Calculated properties

Cu2NbZn3(110) surface in P4/mmm, no. 123, slab thickness = 4.0 Å / GGA-PBEsol / electronic DOS in a window of about ±0.2 eV centered on the Fermi energy: 0.575 states/eV per atom
L21 Ag2InY(110) surface, slab thickness = 4.9 Å / MS-PBEl / electronic DOS in a window of about ±0.2 eV centered on the Fermi energy: 0.483 states/eV per atom
FeScSi(100) surface in P4/nmm, no. 129, slab thickness = 5.8 Å / r²SCAN / electronic DOS in a window of about ±0.2 eV centered on the Fermi energy: 1.009 states/eV per atom
TiNiAl2, (001) film, about 12 Å thick (on the ordered crystal's own axes), with Ag for the outermost Al / LDA / electronic DOS in a window of about ±0.2 eV centered on the Fermi energy: 0.620 states/eV per atom
RhSc4Zr(110) surface in C2/m, no. 12, slab thickness = 6.3 Å / vdW-DF-cx / electronic DOS in a window of about ±0.2 eV centered on the Fermi energy: 1.144 states/eV per atom
AuCu2Sn4, (0001) thin film, slab thickness of about 9 Å, indexed in the ordered cell, Sn atoms nearest the surface replaced with Bi / r²SCAN / electronic DOS in a window of about ±0.2 eV centered on the Fermi energy: 0.453 states/eV per atom
B2Fe2N3Y3(100) surface in I4/mmm, no. 139, slab thickness = 3.4 Å / optB86b-vdW+SOC / electronic DOS in a window of about ±0.2 eV centered on the Fermi energy: 0.551 states/eV per atom / largest local spin magnetic moment μ_spin: 2.029 Bohr magnetons / maximum on-site orbital magnetic moment (absolute value): 0.049 Bohr magnetons
GeNi3Si(11-20) surface in P-6m2, no. 187, slab thickness = 5.7 Å / HSE / electronic DOS in a window of about ±0.2 eV centered on the Fermi energy: 0.324 states/eV per atom
Ag3AlAu4 in P4/mmm, no. 123 / optB88-vdW / electronic DOS in a window of about ±0.2 eV centered on the Fermi energy: 0.273 states/eV per atom
O3-type NaS2Ti(11-20) surface, slab thickness = 3.5 Å / BEEF-vdW / electronic DOS in a window of about ±0.2 eV centered on the Fermi energy: 1.291 states/eV per atom
Co2Sn3(0001) surface in P63/mmc, no. 194, slab thickness = 18.9 Å / r2SCAN+rVV10 / electronic DOS in a window of about ±0.2 eV centered on the Fermi energy: 0.650 states/eV per atom
Co2Fe3Mn2(110) surface in C2/m, no. 12, slab thickness = 11.4 Å / r²SCAN / electronic DOS in a window of about ±0.2 eV centered on the Fermi energy: 0.654 states/eV per atom / spin polarization near E_F: -53.44 % / largest local spin magnetic moment μ_spin: 3.921 Bohr magnetons
AuCuInY(110) surface in F-43m, no. 216, slab thickness = 4.8 Å / r²SCAN / electronic DOS in a window of about ±0.2 eV centered on the Fermi energy: 0.466 states/eV per atom
Fe3La2(10-10) surface in P-3m1, no. 164, slab thickness = 10.5 Å / HSE / electronic DOS in a window of about ±0.2 eV centered on the Fermi energy: 0.436 states/eV per atom / spin polarization near E_F: 1.81 % / largest local spin magnetic moment μ_spin: 2.875 Bohr magnetons
TbTl3 in Pm-3m, no. 221 / r²SCAN (remark: not the ground state) / electronic DOS in a window of about ±0.2 eV centered on the Fermi energy: 4.030 states/eV per atom / ⟨v_F⟩: 0.830 10⁵ m/s / spin polarization near E_F: -90.13 % / largest local spin magnetic moment μ_spin: 5.846 Bohr magnetons
cubic Ni2SnU(110) surface, slab thickness = 6.8 Å / LDA / electronic DOS in a window of about ±0.2 eV centered on the Fermi energy: 2.040 states/eV per atom / spin polarization near E_F: 52.29 % / largest local spin magnetic moment μ_spin: 1.808 Bohr magnetons